{"compound": "(101) surface of α-cristobalite SiO2 with a single-silanol density of 4.9 nm⁻²", "system": "etch step (*O)SiF3 + MeOH(g) → *OH + SiF3(OCH3)(g) (MeOH breaking the last Si-O back bond; once the site has reacted with 2 HF), 1.63 nm² surface cell", "method": "rev-vdW-DF2//r2SCAN+rVV10", "remark": "not checked against measurements", "initial-state adsorption energy E_ad (negative for binding) [eV]": -0.73, "ΔE_rxn with reactants and products at infinite separation [eV]": 0.16, "reaction energy ΔE at the most favourable site found (isolated reactants to isolated products) [eV]": 0.08, "ΔE_rxn from isolated reactants to adsorbed products (before desorption) [eV]": -0.42, "desorption energy of the gas-phase product [eV]": 0.58}